DFT results

At the scalar-relativistic MP2 level, an isolated Pd⁰–Ir⁰ atom pair (lowest-energy state found, with respect to the isolated atoms) (remark: not checked against measurements) shows an interaction energy (0.4 Å apart) of 7940.4 eV and an interaction energy (1 Å apart) of 254.3 eV.
According to scalar-relativistic Hartree-Fock, an isolated Ba⁰–Ir⁰ atom pair (lowest-energy state found, with respect to the isolated atoms) (remark: not checked against measurements; lacks spin-orbit coupling, which matters here) has an interaction energy (1.2 Å apart) of 135.2 eV, an interaction energy (1.3 Å apart) of 85.22 eV, an interaction energy (1.4 Å apart) of 53.57 eV, an interaction energy (1.5 Å apart) of 33.36 eV, an interaction energy (1.6 Å apart) of 20.43 eV and an interaction energy (1.8 Å apart) of 7.153 eV.
At the scalar-relativistic PBE0 level, an isolated As⁰–Y⁰ atom pair (lowest-energy state found, with respect to the isolated atoms) (remark: not checked against measurements) shows an interaction energy (2.2 Å apart) of -2.347 eV.
According to scalar-relativistic Hartree-Fock, an isolated pair of neutral Xe and Tl atoms (lowest electronic state found, relative to the separate atoms) (remark: not checked against measurements) has an interaction energy (0.4 Å apart) of 9242.8 eV, an interaction energy (0.45 Å apart) of 6501.2 eV, an interaction energy (0.5 Å apart) of 4735.3 eV, an interaction energy (0.6 Å apart) of 2674.5 eV, an interaction energy (0.7 Å apart) of 1565.3 eV and an interaction energy (0.8 Å apart) of 962.8 eV.
At the scalar-relativistic MP2 level, an isolated Ca⁰–Kr⁰ atom pair (lowest-energy state found, with respect to the isolated atoms) (remark: not checked against measurements; less sure, as one determinant describes the pair poorly) shows an interaction energy (1.1 Å apart) of 96.90 eV.
According to scalar-relativistic Hartree-Fock, an isolated pair of neutral Ar and W atoms (lowest electronic state found, relative to the separate atoms) (remark: not checked against measurements) has an interaction energy (0.3 Å apart) of 7723.1 eV, an interaction energy (0.35 Å apart) of 5162.5 eV, an interaction energy (0.4 Å apart) of 3565.3 eV, an interaction energy (0.45 Å apart) of 2505.6 eV, an interaction energy (0.5 Å apart) of 1797.7 eV and an interaction energy (0.6 Å apart) of 994.8 eV.
According to scalar-relativistic PBE0, an isolated Sc⁰–Cr⁰ atom pair (lowest-energy state found, with respect to the isolated atoms) (remark: not checked against measurements) has an interaction energy (1.1 Å apart) of 37.32 eV, an interaction energy (1.2 Å apart) of 22.45 eV, an interaction energy (1.3 Å apart) of 13.23 eV, an interaction energy (1.4 Å apart) of 7.304 eV, an interaction energy (1.5 Å apart) of 3.883 eV and an interaction energy (1.6 Å apart) of 2.029 eV.
At the scalar-relativistic PBE0 level, an isolated Te⁰–Tl⁰ atom pair (lowest-energy state found, with respect to the isolated atoms) (remark: not checked against measurements; lacks spin-orbit coupling, which matters here) shows an interaction energy (1.2 Å apart) of 149.1 eV, an interaction energy (1.3 Å apart) of 96.61 eV, an interaction energy (1.4 Å apart) of 62.99 eV, an interaction energy (1.5 Å apart) of 41.07 eV, an interaction energy (1.6 Å apart) of 26.55 eV and an interaction energy (1.8 Å apart) of 10.22 eV.
According to scalar-relativistic r²SCAN, an isolated pair of neutral S and Sn atoms (lowest electronic state found, relative to the separate atoms) (remark: not checked against measurements) has an interaction energy (1.2 Å apart) of 54.18 eV, an interaction energy (1.3 Å apart) of 35.08 eV, an interaction energy (1.4 Å apart) of 21.68 eV, an interaction energy (1.5 Å apart) of 12.26 eV, an interaction energy (1.6 Å apart) of 5.745 eV and an interaction energy (1.8 Å apart) of -1.552 eV.
According to scalar-relativistic Hartree-Fock, an isolated Ne⁰–Pd⁰ atom pair (lowest-energy state found, with respect to the isolated atoms) (remark: not checked against measurements) has an interaction energy (1.1 Å apart) of 47.38 eV, an interaction energy (1.2 Å apart) of 30.18 eV, an interaction energy (1.3 Å apart) of 19.29 eV, an interaction energy (1.4 Å apart) of 12.40 eV, an interaction energy (1.5 Å apart) of 7.952 eV and an interaction energy (1.6 Å apart) of 5.136 eV.
According to scalar-relativistic r²SCAN, an isolated Sb⁰–Ir⁰ atom pair (lowest-energy state found, with respect to the isolated atoms) (remark: not checked against measurements; lacks spin-orbit coupling, which matters here) has an interaction energy (1.1 Å apart) of 199.7 eV, an interaction energy (1.2 Å apart) of 128.6 eV, an interaction energy (1.3 Å apart) of 83.04 eV, an interaction energy (1.4 Å apart) of 52.61 eV, an interaction energy (1.5 Å apart) of 32.02 eV and an interaction energy (1.6 Å apart) of 18.59 eV.
According to scalar-relativistic CCSD(T), an isolated pair of neutral Rb and Hg atoms (lowest electronic state found, relative to the separate atoms) (remark: not checked against measurements) has an interaction energy (3 Å apart) of 0.367 eV, an interaction energy (3.25 Å apart) of 0.134 eV and an interaction energy (3.5 Å apart) of 0.026 eV.